Computed values

We ran AM05 on SrBaRu2O6 (Fm-3m, #225) (-4.5% biaxial strain in the (001) plane) and found that its density of states N(E) averaged over approximately E_F ± 0.2 eV is 0.719 states/eV per atom and its largest atomic spin magnetic moment is 0.000 μ_B. We ran vdW-DF-C09 on famatinite-type Cu3AsSe4 and found that its density of states N(E) averaged over approximately E_F ± 0.2 eV is 0.412 states/eV per atom. We ran MS2 on diiron carbide (Pnnm, #58) (spins ferromagnetic) and found that its density of states N(E) averaged over approximately E_F ± 0.2 eV is 0.642 states/eV per atom, its spin polarization near the Fermi level is -55.23 % and its largest atomic spin magnetic moment is 1.808 μ_B. When Ag3Cu2NiSn2 (Amm2, #38) (-0.75% biaxial strain in the (010) plane) is calculated with DFT (PBEsol), the density of states N(E) averaged over approximately E_F ± 0.2 eV is 0.412 states/eV per atom, the energy relative to the unstrained structure is 0.789 meV atom⁻¹ and the average in-plane stress (σ_xx + σ_yy)/2 (tensile > 0) is -1.007 GPa. When copper (Fd-3m, #227) is calculated with WC, the density of states N(E) averaged over approximately E_F ± 0.2 eV is 0.326 states/eV per atom. When AuAg3In (R3m) (+0.75% biaxial strain in the (0001) plane) is calculated with WC (remark: doubtful), the density of states N(E) averaged over approximately E_F ± 0.2 eV is 0.323 states/eV per atom. When ThNi2 (P6/mmm) is calculated with r2SCAN meta-GGA, the density of states N(E) averaged over approximately E_F ± 0.2 eV is 1.097 states/eV per atom and the mean magnitude of the group velocity on the Fermi surface is 3.002 10⁵ m/s. We ran DFT (PBEsol) on MgCu2-type ScAl2 (+1.5% uniaxial strain along [111]) and found that its density of states N(E) averaged over approximately E_F ± 0.2 eV is 0.608 states/eV per atom, its energy relative to the unstrained structure is 1.927 meV atom⁻¹ and its σ_uniaxial (tensile > 0) is 2.288 GPa. We ran DFT-LDA on CdMnO2 (R-3m) (at 10 GPa) (remark: doubtful) and found that its density of states N(E) averaged over approximately E_F ± 0.2 eV is 0.178 states/eV per atom and its spin polarization near the Fermi level is 82.54 %. When a nanosheet of Sn4S5Te2Se (-0.5% biaxial strain in its plane) is calculated with DFT-LDA, the density of states N(E) averaged over approximately E_F ± 0.2 eV is 0.173 states/eV per atom, the energy relative to the unstrained structure is 0.477 meV atom⁻¹ and the average in-plane stress (tensile positive) is -0.403 N/m. We ran r2SCAN meta-GGA on body-centered cubic lithium metal and found that its density of states N(E) averaged over approximately E_F ± 0.2 eV is 0.438 states/eV per atom and its mean magnitude of the group velocity on the Fermi surface is 9.302 10⁵ m/s. When a nanosheet of Pd2SeTe (on the lattice of Mn2SeTe) is calculated with DFT (PBEsol), the density of states N(E) averaged over approximately E_F ± 0.2 eV is 0.880 states/eV per atom. We ran DFT (PBE) on B82 Ni2In (at 4 GPa) (remark: doubtful) and found that its density of states N(E) averaged over approximately E_F ± 0.2 eV is 0.637 states/eV per atom. When EuZnSn (Immm, #71) is calculated with r2SCAN+D3(BJ), the density of states N(E) averaged over approximately E_F ± 0.2 eV is 0.917 states/eV per atom, the spin polarization near the Fermi level is 77.94 % and the largest atomic spin magnetic moment is 6.523 μ_B. We ran AM05 on CrCuAs (P-62m, #189) (remark: not the ground state) and found that its density of states N(E) averaged over approximately E_F ± 0.2 eV is 0.501 states/eV per atom, its spin polarization near the Fermi level is 34.70 % and its largest atomic spin magnetic moment is 3.503 μ_B. When TaMoCo6 (P-6m2, #187) (-0.75% biaxial strain in the (0001) plane) is calculated with DFT (PBE), the density of states N(E) averaged over approximately E_F ± 0.2 eV is 0.954 states/eV per atom.